1. Ba2SrLu4O9 (R3): GGA-PBEsol average electron effective mass 0.41 m_0
2. SnTaAsO6 (P312): HSE lowest Γ-point phonon frequency excluding acoustic modes (imaginary reported as negative) -198.0 cm⁻¹
3. InGa3Al2Sb6 (C222): GGA-PBEsol E_f -0.1 eV per atom
4. zinc-blende SiGe (F-43m), +1.2% biaxial strain in the (110) plane: DFT-LDA calculated VBM–CBM gap 0.4 eV [experiment: Si0.5Ge0.5 (alloy, amorphous): optical gap 1.45 eV (film, hydrogenated a-Si,Ge:H, about 50 at.% Ge, glow discharge, Tauc plot)]
5. TiPdAl (P-62m): HISS+SOC density of electronic states g(E) within roughly 0.2 eV on either side of the Fermi level 0.425 states/eV per atom
6. SeP2O6F2 (P-3): DD-r2SCANH calculated VBM–CBM gap 6.7 eV
7. W2Se5O (I4/mmm): r²SCAN highest phonon frequency at q = 0 for the cell used in the calculation 554.1 cm⁻¹
8. Ta2SiC (P63/mmc), on the lattice of Ta2GaC: r²SCAN density of electronic states g(E) within roughly 0.2 eV on either side of the Fermi level 0.492 states/eV per atom
9. Ca2CdZn3Te6 (P3m1): GGA-PBEsol volume per atom 33 Å^3/atom
10. AsOF (Pna21): rVV10 (remark: doubtful: it relaxed to a cell whose proportions differ from the given one's by over 8%) lowest Γ-point phonon frequency excluding acoustic modes (imaginary reported as negative) 54.70 cm⁻¹
11. KAlSe2 (C2): HSE calculated minimum direct band gap 3.820 eV
12. Sc2Y (P6/mmm): DFT-LDA density of electronic states g(E) within roughly 0.2 eV on either side of the Fermi level 1.929 states/eV per atom, average Fermi velocity 2.269 10⁵ m/s
13. SrGa2B2N (I4/mmm): SevenNet-0 (machine-learned potential) C44 5.49 GPa, Hill-averaged Poisson ratio 0.432
14. In2PbBr2I2 (C2/m), +1.6% biaxial strain in the (100) plane: GLLB-SC calculated VBM–CBM gap 2.6 eV
15. Ta2CrFe (Fm-3m), +3% biaxial strain in the (001) plane, other dimensions held: PET-OMat-S (machine-learned potential) strain energy Es 39.72 meV/atom, mean in-plane normal stress in the tension-positive convention 13.67 GPa
16. TiMo (Amm2): r2SCAN+rVV10+SOC calculated VBM–CBM gap 0.0 eV
17. MgHgZnSe3 (P3m1), -3% biaxial strain in the (11-20) plane: HSE volume per atom 25 Å^3/atom
18. InGa3PSb3 (Cm): HSE E_f 0.1 eV per atom
19. Mg2GeSiP4 (I-4): GGA-PBEsol C13 61.08 GPa, C33 77.83 GPa, C44 46.88 GPa, Hill-averaged Poisson ratio 0.311, polycrystalline longitudinal elastic wave velocity vl 6.516 km s⁻¹, speed of sound (shear waves, polycrystal) 3.410 km s⁻¹
20. TaW2Nb (F-43m): DFT-LDA density of electronic states g(E) within roughly 0.2 eV on either side of the Fermi level 0.629 states/eV per atom, G_Hill 90.39 GPa, isotropic Young's modulus in the Voigt–Reuss–Hill (VRH) scheme 243.9 GPa, C11 427.1 GPa, C12 190.2 GPa, C44 75.35 GPa
21. LaPbSbO6 (P312), +1% biaxial strain in the (11-20) plane: r²SCAN lowest Γ-point phonon frequency excluding acoustic modes (imaginary reported as negative) 93.75 cm⁻¹, average high-frequency dielectric constant 4.091, n∞ (orientational average) 2.023
22. indium antimonide (P4/nmm), on the lattice of InBi: DFT-LDA (remark: doubtful) density of electronic states g(E) within roughly 0.2 eV on either side of the Fermi level 0.300 states/eV per atom, average Fermi velocity 5.500 10⁵ m/s
23. Sc2PBi (P63/mmc): DFT-LDA (remark: doubtful: it relaxed to a cell whose proportions differ from the given one's by over 8%) volume per atom 21 Å^3/atom
24. ScInS3 (P21/m): optB88-vdW volume per atom 24 Å^3/atom